Computed values

LiMnSb$_{3}$O$_{10}$ (P4$_{2}$nm, tetragonal) by r2SCAN+U => highest magnetic moment on any atom 2.47 Bohr magnetons, magnetisation μ$_{0M}$ 0.00 T, lowest energy among non-FM spin configurations, referenced to FM -1 meV per magnetic atom
Ti2Co3Si (P63/mmc) by r2SCAN => current spin polarization P (majority minus minority) -3 %, smallest principal value of the plasma frequency tensor 2.77 eV, largest principal plasma frequency 3.92 eV, ρλ 11.5 10⁻¹⁶ Ω m², (ρλ)_min (best transport axis) 7.8 10⁻¹⁶ Ω m², resistivity × electron MFP, worst axis 15.2 10⁻¹⁶ Ω m²